Simulation summary

crystal  space group  case  theory  average nearest-neighbor distance [angstrom]  d$_{min}$(C–first shell) [angstrom]  distance from carbon to the furthest atom in its first coordination sphere [angstrom]
CGe$_2$Si$_5$  I$\bar{4}$2m, #121  sheared by +1.5% between the [110] and [001] axes  HSE06  2.103  1.942  1.954